Simulation summary

Crystal	System	Theory	Remark	ΔE_ads (negative for stable adsorption) [eV]
O₃ adsorbate on Ru(101̄5) precovered with ethylcyclopentadienyl at an areal density of 1.8 nm⁻²	1.69 nm² surface supercell	RPBE//rev-vdW-DF2	the same calculation in rev-vdW-DF2 missed its lab check on clean surfaces; includes a transfer of charge that depends on the cell, and is probably overstated; an adsorbed state may be short-lived; only a state on top of the layer, and a chemisorbed one may have been missed; it may split as it lands	-0.59